With r²SCAN+rVV10, we obtain for CaAgRbCl4 in P21/m an E(VB) − E(VB−1) of 0.01 eV.
With r²SCAN+rVV10, we obtain for Ge2SeI2 in R-3m an E(VB) − E(VB−1) of 1.26 eV.
With r²SCAN, we obtain for Li3Rb2Cl5 in Immm an E(VB) − E(VB−1) of 0.11 eV.
With r²SCAN+rVV10, we obtain for HgCs2BrCl3 in Immm an E(VB) − E(VB−1) of 0.46 eV.
Calculations on NaK3Cs2Cl6 in C2/m with r²SCAN+rVV10 yield an E(VB) − E(VB−1) of 0.00 eV.
With r²SCAN, we obtain for Ag2SrF4 in C2/m an E(VB) − E(VB−1) of 0.38 eV.
With r²SCAN+rVV10, we obtain for Sr2ICl3 in Amm2 an E(VB) − E(VB−1) of 0.01 eV.
With r²SCAN, we obtain for K2H7P3O9 in P-1 an E(VB) − E(VB−1) of 0.00 eV.
With r²SCAN, we obtain for Al4CON2 in I-42m an E(VB) − E(VB−1) of 0.49 eV.
With r²SCAN, we obtain for protoenstatite (MgSiO3) an E(VB) − E(VB−1) of 0.00 eV.
With r²SCAN, we obtain for Sm(SeO3)Cl in Pnma an E(VB) − E(VB−1) of 0.00 eV.
Calculations on C6H10Cl2N2 in P-1 with r²SCAN+rVV10 yield an E(VB) − E(VB−1) of 0.00 eV.
Calculations on ScKRb2Br6 in P21/c with r²SCAN+rVV10 yield an E(VB) − E(VB−1) of 0.00 eV.
With r²SCAN, we obtain for Y5La3O12 in P1 an E(VB) − E(VB−1) of 0.02 eV.
With r²SCAN, we obtain for SrGaAtO6 in P-31c an E(VB) − E(VB−1) of 0.00 eV.
Calculations on Nd2H2SeS in P-3m1 with r²SCAN yield an E(VB) − E(VB−1) of 0.24 eV.
Calculations on BiLaBa2O6 in P21/c with r²SCAN yield an E(VB) − E(VB−1) of 0.00 eV.
Calculations on Ca2Ge3O8 in C2/m with r²SCAN yield an E(VB) − E(VB−1) of 0.15 eV.
Calculations on TiAg2K2S4 in P42/mcm with r²SCAN+rVV10 yield an E(VB) − E(VB−1) of 0.04 eV.
Calculations on C7H9N3O2 in P-1 with r²SCAN+rVV10 yield an E(VB) − E(VB−1) of 0.07 eV.
With r²SCAN+rVV10, we obtain for CdRbSbBr6 in P312 an E(VB) − E(VB−1) of 0.72 eV.
Calculations on C8H16Au2N8Pt in P-1 with r²SCAN+rVV10 yield an E(VB) − E(VB−1) of 1.80 eV.
Calculations on CdLiNaF4 in Imma with r²SCAN yield an E(VB) − E(VB−1) of 0.06 eV.
Calculations on Cd3TlCl7 in C2/m with r²SCAN+rVV10 yield an E(VB) − E(VB−1) of 0.22 eV.